HSE06 predicts that a Ca_La center in LaYPt2 (Amm2, orthorhombic) (1 out of 6) has an electronic density of states near the Fermi level (within about 0.4 eV) of 0.537 states/eV per atom.

PBEsol gives Ru3Ni3GeSi2 (P-62m, hexagonal) an electronic density of states near the Fermi level (within about 0.4 eV) of 0.757 states/eV per atom.

PBEsol gives Sc3TiFe8 (R3m, rhombohedral) (remark: doubtful) an electronic density of states near the Fermi level (within about 0.4 eV) of 0.873 states/eV per atom, a spin polarization near E_F of -0.24 % and a max. atomic spin moment m_s of 1.664 Bohr magnetons.

HSE06 predicts that a neutral Ge_Pd center (site 3 of 3) in RuPd5GeSi2 (Amm2, orthorhombic) (simulation box of 36 atoms) has an electronic density of states near the Fermi level (within about 0.4 eV) of 0.269 states/eV per atom.